Calculated properties

With r²SCAN, we obtain for KLuO2 (space group R-3m) (temperature: 300) a lattice contribution to the thermal conductivity at 300 K, maximized over direction (Boltzmann equation, r2SCAN functional) of 13.08 W/m·K, a mean κ_lat at 300 K with no phonon–isotope scattering (r2SCAN phonon BTE) of 10.18 W/m·K, a proportion of heat-carrying phonon scattering due to four-phonon interactions in an r2SCAN BTE calculation at 300 K of 8.4 %, a mean free path above which phonons carry half of the heat at 300 K (Boltzmann transport, r²SCAN) of 34.8 nm, a BTE-calculated LTC along the a axis at 300 K using r2SCAN of 13.08 W/m·K and a BTE-calculated b-direction phonon thermal conductivity κph at 300 K in r2SCAN of 13.08 W/m·K. With r2SCAN+rVV10, we obtain for 4H-tin(IV) sulfide a lattice contribution to the thermal conductivity at 300 K, maximized over direction (Boltzmann equation, r2SCAN functional) of 15.90 W/m·K. With r²SCAN, we obtain for orthorhombic B₂O₃ (boric oxide) (space group Aea2, No. 41) (temperature: 300) a lattice contribution to the thermal conductivity at 300 K, maximized over direction (Boltzmann equation, r2SCAN functional) of 63.67 W/m·K, a mean κ_lat at 300 K with no phonon–isotope scattering (r2SCAN phonon BTE) of 61.46 W/m·K, a proportion of heat-carrying phonon scattering due to four-phonon interactions in an r2SCAN BTE calculation at 300 K of 11.0 %, a mean free path above which phonons carry half of the heat at 300 K (Boltzmann transport, r²SCAN) of 150.1 nm, a BTE-calculated LTC along the a axis at 300 K using r2SCAN of 55.00 W/m·K and a BTE-calculated b-direction phonon thermal conductivity κph at 300 K in r2SCAN of 62.83 W/m·K. When B2O3 (amorphous) is measured, the thermal conductivity is 0.58 W/(m K) (300 K). With r2SCAN+rVV10, we obtain for ZnBe3Se4 (space group Pmn21) (temperature: 300) a lattice contribution to the thermal conductivity at 300 K, maximized over direction (Boltzmann equation, r2SCAN functional) of 25.85 W/m·K, a mean κ_lat at 300 K with no phonon–isotope scattering (r2SCAN phonon BTE) of 26.75 W/m·K, a proportion of heat-carrying phonon scattering due to four-phonon interactions in an r2SCAN BTE calculation at 300 K of 5.8 %, a mean free path above which phonons carry half of the heat at 300 K (Boltzmann transport, r²SCAN) of 246.4 nm, a BTE-calculated LTC along the a axis at 300 K using r2SCAN of 23.23 W/m·K and a BTE-calculated b-direction phonon thermal conductivity κph at 300 K in r2SCAN of 21.99 W/m·K.